When trigonal PdCuNi2Co2 (P3m1) (2/2 SL) is calculated with GGA-PBE, the formation energy per atom is 0.1 eV/atom.